Simulation summary

We ran r2SCAN on IrLiSiO4 [No. 91] and found that its ΔEf is -1.98 eV per atom. We ran r2SCAN on Ir2EuSi2 [No. 139] and found that its ΔEf is -1.05 eV per atom.